Computed values

At the PBEsol level, hexagonal Al3Pt in P63/mmc, No. 194 shows a D(E) averaged from about 0.2 eV below to about 0.2 eV above EF of 0.467 states/eV per atom.

At the r2SCAN level, monoclinic Au4S6SiSn in Cm, No. 8 shows a mass per unit volume of 6.151 g cm⁻³, an average nearest-neighbour interatomic distance of 2.249 Å, an a-axis lattice constant of 7.976 Å, a cell parameter along the b axis of 12.36 Å, a length of lattice vector c of 6.171 Å and a conventional-cell β of 90.61 °.

According to SevenNet-0 (machine-learned potential), GeSi3C3Sn in Cm (+1% biaxial strain in the (010) plane) has a strain energy Es of 1.940 meV atom⁻¹ and a mean in-plane stress σ∥ (positive = tensile) of 2.266 GPa.

According to r2SCAN, K3P in P63/mmc has a theoretical energy band gap of 0.61 eV.